DFT results

We ran r²SCAN on Ni-doped Σ3 (111)[1-10] symmetric tilt grain boundary in bcc W (substituting on the most open W site, one solute atom per 0.70 nm²) (remark: this method missed its lab check) and found that its energy of the segregated solute minus that of the solute on a substitutional site in bulk W is -0.48 eV.